DFT results

LiAl(SO4)2 (P-4), gap: HSE06, wavelength: 589, thickness: 500 by r2SCAN with independent particles and HSE06's gap, at long wavelengths -> index of refraction n(λ → ∞) at the independent-particle level 1.47, zero-frequency birefringence at the independent-particle level 0.010
LiFeTe2 (I-42d) by r²SCAN -> total magnetic moment per atom 0.00 μB per atom